Calculated properties

RPBE//r2SCAN+rVV10 predicts that the etch step (*Si)SiF3 + *Ge-F → *Si + *Ge + SiF4(g) (SiF4 leaving, with a neighbour's F; once the site has reacted with 2 F2) on Si0.5Ge0.5(100)-2×1 capped with one F per dimer atom (Si site with initial bonds d(Si–F) = 1.56, 1.59 and 1.60 Å, d(Si–Si) = 2.34 Å, A_cell = 1.22 nm²) (remark: r2SCAN+rVV10 missed its lab check on barriers; one random arrangement of the alloy) has a reverse barrier from the adsorbed products of 1.59 eV.